{"formula": "Nb₂CP", "sg": "P6₃/mmc", "xc": "r²SCAN", "Drude plasma energy [eV]": 5.1, "r.m.s. band velocity at the Fermi level [×10⁶ m/s]": 0.64, "ω_log [meV]": 29, "α²F(ω)/ω-weighted RMS phonon energy [meV]": 38, "product λ⟨ω²⟩ of electron-phonon coupling strength and mean-square phonon energy [meV²]": 660, "λ-weighted median phonon energy [meV]": 26}